According to HSE, In-site Ti (Ti_In) in tetragonal ordered In0.5Al0.5P (P-4m2) has a d_min(Ti–P), q = +1 of 2.40 angstrom, a Δr(Ti) from the lattice site, q = +1 of 0.02 angstrom, a d_min(Ti–P), q = 0 of 2.46 angstrom, a Δr(Ti) from the lattice site, q = 0 of 0.01 angstrom, a d_min(Ti–P), q = -1 of 2.49 angstrom and a Δr(Ti) from the lattice site, q = -1 of 0.01 angstrom.